Compound & Symmetry & Theory & Density of states within about 0.2 eV of the Fermi level [states/eV per atom] & Mean Fermi velocity [10⁵ m/s] & Spin polarisation near the Fermi level [%] & Largest spin moment on one atom [μB] & lab value \\
\hline
Heusler Co2MnGa & Fm-3m & DFT-r2SCAN & 0.682 & 2.324 & 13.52 & 3.007 & ordered moment = 3 μB (L21, for Mn) \\